* tetragonal LaIn2HgSi [I4mm, no. 107]: r2SCAN+SOC DOS within ~0.2 eV of E_F 0.431 states/eV per atom
* VCuAl2 [P4/mmm]: HSE DOS within ~0.2 eV of E_F 0.239 states/eV per atom, average Fermi velocity 5.076 10⁵ m/s, G_H 92.27 GPa, Hill-averaged Young's modulus 227.4 GPa, single-crystal elastic constant C11 252.8 GPa, single-crystal elastic constant C12 82.88 GPa
* MnRh2Ga [Fm-3m], -0.75% uniaxial strain along [001]: r2SCAN+rVV10 DOS within ~0.2 eV of E_F 0.587 states/eV per atom, average Fermi velocity 3.087 10⁵ m/s, near-E_F spin polarization 65.23 %, maximum site-projected spin moment 3.808 Bohr magnetons, energy relative to the unstrained structure 0.451 meV atom⁻¹, axial stress under uniaxial loading (tensile positive) -1.474 GPa
* hexagonal WC [P-6m2, no. 187], +1.6% [0001] uniaxial strain: HSE DOS within ~0.2 eV of E_F 0.078 states/eV per atom, energy relative to the unstrained structure 7.956 meV atom⁻¹, axial stress under uniaxial loading (tensile positive) 15.47 GPa
* monoclinic GeSeS [P2/m, no. 10]: LDA DOS within ~0.2 eV of E_F 0.155 states/eV per atom, G_H 23.13 GPa, Hill-averaged Young's modulus 58.70 GPa, Voigt-Reuss-Hill Poisson ratio ν_VRH 0.269
* Ca3ZnAg2 [P4/mmm]: BLYP DOS within ~0.2 eV of E_F 0.823 states/eV per atom
* tetragonal LaNiZnGe2 [I-4m2, no. 119]: HSE DOS within ~0.2 eV of E_F 0.211 states/eV per atom
* cubic Sc3TaO [Pm-3m, no. 221]: r2SCAN+D3(BJ) DOS within ~0.2 eV of E_F 1.291 states/eV per atom
* tetragonal CaGa4 [I4/mmm, no. 139], with the lattice vectors of BaGa4: GGA-PBEsol DOS within ~0.2 eV of E_F 0.291 states/eV per atom, isotropically averaged Drude plasma energy 5.473 eV, in-plane Drude plasma frequency 5.928 eV, c-axis Drude plasma frequency 4.424 eV, ρ_0λ averaged over transport directions 15.30 10⁻¹⁶ Ω m², in-plane ρ_0 × λ (⊥ c) 13.63 10⁻¹⁶ Ω m²
* AgIn2 [Fm-3m], on the lattice of CuIn2: r²SCAN DOS within ~0.2 eV of E_F 0.300 states/eV per atom, average Fermi velocity 13.69 10⁵ m/s
* tetragonal Mg2PdH4 [I4/mmm, no. 139]: LDA DOS within ~0.2 eV of E_F 0.129 states/eV per atom
* rhombohedral ordered Ga0.6Al0.4P0.4Sb0.6 [R3m, no. 160]: LDA DOS within ~0.2 eV of E_F 0.031 states/eV per atom
* orthorhombic CoCu2Al [Pmmm, no. 47]: OFR2 DOS within ~0.2 eV of E_F 0.531 states/eV per atom, average Fermi velocity 3.296 10⁵ m/s
* tetragonal Ru2NiAl3 [P4/mmm, no. 123]: HSE12 DOS within ~0.2 eV of E_F 0.217 states/eV per atom
* orthorhombic V2BC [Amm2, no. 38], with the lattice vectors of Ti2BC: N12 DOS within ~0.2 eV of E_F 0.631 states/eV per atom, average Fermi velocity 3.299 10⁵ m/s
* rhombohedral In4BP5 [R3m, no. 160]: r²SCAN DOS within ~0.2 eV of E_F 0.029 states/eV per atom
* hexagonal TiAgAl [P6_3/mmc, no. 194], with the lattice vectors of TiPdAl: LDA DOS within ~0.2 eV of E_F 0.831 states/eV per atom
* tetragonal LaHg3Al [I4mm, no. 107], ε_biax = -0.5% in the (001) plane: WC DOS within ~0.2 eV of E_F 0.431 states/eV per atom
* cubic PdGaSn [F-43m, no. 216]: r2SCAN+D3(BJ)-ATM DOS within ~0.2 eV of E_F 0.320 states/eV per atom, average Fermi velocity 10.94 10⁵ m/s
* tetragonal Rh2Al3 [I4/mmm, no. 139]: r2SCAN+SOC DOS within ~0.2 eV of E_F 0.553 states/eV per atom
* cubic Cu2As [Fm-3m, no. 225]: AM05 DOS within ~0.2 eV of E_F 0.379 states/eV per atom, average Fermi velocity 8.229 10⁵ m/s
* trigonal ordered Sn0.5Ge1.5C [P3m1, no. 156], ε_biax = -0.8% in the (0001) plane: HSE DOS within ~0.2 eV of E_F 0.124 states/eV per atom, energy relative to the unstrained structure 1.745 meV atom⁻¹, average in-plane normal stress (+ tensile, − compressive) -1.930 GPa
* tetragonal Sc2CuAg [P4/mmm, no. 123]: MS2 (remark: doubtful) DOS within ~0.2 eV of E_F 0.703 states/eV per atom, average Fermi velocity 4.011 10⁵ m/s
* Co4HfNbSi4 [Cmmm]: optB86b-vdW DOS within ~0.2 eV of E_F 0.484 states/eV per atom